Calculated properties

compound & symmetry & system & theory & remark & result \\
\hline
(100) GaAl2As3 surface & Pmn21 & d_slab = 8.0 Å & HSE06 & - & theoretical electronic band gap 1.8 eV \\
Sc6RuP2 & P-62m & - & MACE-MPA-0 (machine-learned potential) & - & G_VRH 43.54 GPa; Young's modulus (Voigt–Reuss–Hill average) 113.0 GPa; C11 145.6 GPa; C12 75.14 GPa; C13 69.49 GPa; C33 120.5 GPa \\
Cu8GaAl2 & P-1 & - & PBEsol & doubtful: it relaxed to a cell whose proportions differ from the given one's by over 8% & atomic volume 12 Å³/atom \\
(101) rubidium calcium fluoride surface & P4/mbm & d_slab = 14.5 Å & HISS & - & CBM depth below vacuum 1.4 eV \\